Compound	Symmetry	Case	lab value	Theory	Room-temperature resistivity [micro-ohm cm]
AgCuSn2	P-3m1	-	-	GGA-PBEsol	8.0
IrPt3	P-6m2	-	-	GGA-PBEsol	21.5
CGeTi2	P63/mmc	on the lattice of Ti2CS	unstrained CGeTi2 (211 MAX phase, P63/mmc): resistivity = 30 μΩ cm (300 K)	GGA-PBEsol	32.7
WC-type CMo	-	at 10 GPa	CMo (hexagonal) at ambient pressure: resistivity = 50 μΩ cm	GGA-PBEsol	6.8